Calculated properties

With ωB97M-V//r²SCAN+rVV10, we obtain for the reaction Co(C5H5)* + H2 → CoH* + CpH on a-HfO₂/O-Co(C₅H₅)* with 6.7 OH nm⁻², formed via O-H* + CoCp2 → O-Co(C₅H₅)* + CpH (1.19 nm² of surface per supercell) (remark: not checked against measurements; one patch of a glass that a learned potential made; the precursor's own reaction is doubtful; the reference surface relaxed to a lower form) a ΔEr for forming the adsorbed products from the non-interacting reactants of 0.91 eV, a ΔE, separated reactants → separated products of 1.50 eV and an energy required to desorb the gaseous product of 0.59 eV.

Calculations on the reaction N-H* + Ru(PhEt)(Et-chd) → N-Ru(PhEt)(Et-chd·H)* (Ru(PhEt)(Et-chd) = (1-ethyl-1,4-cyclohexadiene)(ethylbenzene)ruthenium) on a-Si₃N₄ with 4.3 F/nm² and 4.3 NH/nm² (1.16 nm² of surface per supercell) with optB88-vdW//r²SCAN+rVV10 (remark: not checked against measurements; its edge-sharing tetrahedra may be unusually reactive; one patch of a glass that a learned potential made; the path runs on past a lower product; the slab has a lower form) yield a ΔEr for forming the adsorbed products from the non-interacting reactants of -0.05 eV.

With RPBE//r²SCAN+rVV10, we obtain for the reaction CoCp2 → C10H9Co* + H* (by C-H scission; CoCp2 = bis(cyclopentadienyl)cobalt) on clean W(110) surface (1.13 nm² of surface per supercell) (remark: not checked against measurements) a ΔEr for forming the adsorbed products from the non-interacting reactants of -2.23 eV.

Calculations on the reaction [C3H4F3S]* + MoO2Cl2 → Cl* + [C3H4F3S]MoO2Cl at a full inhibitor layer of CF3C2H4SH (bound by CF3C2H4SH → C3H4SF3* + ½ H2; 5.6 per nm²) on TiN (100), bare (1.78 nm² of surface per supercell) with rev-vdW-DF2//r²SCAN+rVV10 (remark: not checked against measurements; in the adsorbed product the ligand only bridges to the surface; other bonds change too) yield a ΔEr for forming the adsorbed products from the non-interacting reactants of -0.08 eV.

With optB88-vdW//r²SCAN+rVV10, we obtain for the reaction Cl* + Hf(NEtMe)4 → NEtMe* + HfCl(NEtMe)3 (Hf(NEtMe)4 = tetrakis(ethylmethylamido)hafnium) on Cl-terminated α-cristobalite SiO₂(101) (4.9 Cl/nm²) (1.63 nm² of surface per supercell) (remark: not checked against measurements) a ΔE, separated reactants → separated products of -1.06 eV and a net reaction energy with reactants and products at infinite separation and the surface annealed of -1.16 eV.

With HSE06-D3(BJ)//r²SCAN+rVV10, we obtain for the reaction O-H* + Hf(NMe2)4 → O-Hf(NMe2)3* + HNMe2 (Hf(NMe2)4 = tetrakis(dimethylamido)hafnium) at a full inhibitor layer of butylphosphonic acid (bound by BuPO3H2 + OH* → PC4H10O3* + H2O; 3.4 per nm²), less one molecule per cell, on OH-terminated a-MoO₃ (4.1 OH/nm²) as a model for molybdenum native oxide (1.46 nm² of surface per supercell) (remark: not checked against measurements; a structure isn't fully relaxed; its electronic state is in doubt; one patch of a glass that a learned potential made; the reference layer relaxed to a lower form) a ΔEr for forming the adsorbed products from the non-interacting reactants of -2.16 eV and a ΔE, separated reactants → separated products of -1.98 eV.

Calculations on the reaction Ru(tmm)(CO)3 → Ru(tmm)(CO)3* (between the inhibitors; Ru(tmm)(CO)3 = tricarbonyl(trimethylenemethane)ruthenium) at a full inhibitor layer of butyl(dimethylamino)dimethylsilane (bound by SiMe2(nBu)(NMe2) → SiC8H20N* + ½ H2; 1.9 per nm²) on clean Ru(0001) surface (1.57 nm² of surface per supercell) with r²SCAN+rVV10 (remark: not checked against measurements; the inhibitors move aside, over an unknown barrier) yield a ΔEr for forming the adsorbed products from the non-interacting reactants of -2.10 eV.

Calculations on the reaction Ru(tmm)(CO)3 → C7H5O3Ru* + H* (by C-H scission, on the surface's metal atoms; Ru(tmm)(CO)3 = tricarbonyl(trimethylenemethane)ruthenium) on c(2×2)-Cl phase on Cu(100), half a monolayer in the fourfold hollow sites (1.01 nm² of surface per supercell) with RPBE//r²SCAN+rVV10 (remark: not checked against measurements) yield a ΔEr for forming the adsorbed products from the non-interacting reactants of 2.77 eV.